First-principles data

Tc (Fm-3m, No. 225), (001) surface plane, film thickness 11.6 Å
functional: GGA-PBE
density of states within about 0.2 eV of the Fermi level: 1.221 states/eV per atom